DFT results

PET-OMAD-S (machine-learned potential) predicts that Nb2TiCN2 (No. 6) has a Debye temperature from elastic wave velocities of 647.6 K.